Compound, Symmetry, Case, Method, Remark, Initial-state Ti 2p binding-energy shift from the perfect crystal (one atom 2.5 Å from the defect's centre) [eV], "Initial-state Ti 2p binding-energy shift from the perfect crystal (one atom 2.9 Å from the defect's centre, the lower in value of 2 sorts there) [eV]", "Initial-state Ti 2p binding-energy shift from the perfect crystal (one atom 2.9 Å from the defect's centre, the higher in value of 2 sorts there) [eV]", Initial-state Ti 2p binding-energy shift from the perfect crystal (one atom 3.7 Å from the defect's centre) [eV]
rutile TiO2, P42/mnm, "Al on Ti's site next to interstitial H, charge 0", r2SCAN, "such values missed their lab check, which had only other elements", -0.06, -0.22, -0.11, 0.01